DFT results

| Crystal | Theory | Remark | Distance to the nearest Se atom (at its lowest site) [Å] | Height above the clean surface's outermost atom (at its lowest site) [Å] | Bader charge (at its lowest site) [e] | Magnitude of its Hirshfeld spin moment (at its lowest site) [μB] |
|---|---|---|---|---|---|---|
| lone tantalum adatom on monolayer MoSe2 | r2SCAN+rVV10 | the adatom is metastable, as it's lower once it enters or rearranges the surface | 2.49 | 1.55 | 0.85 | 2.73 |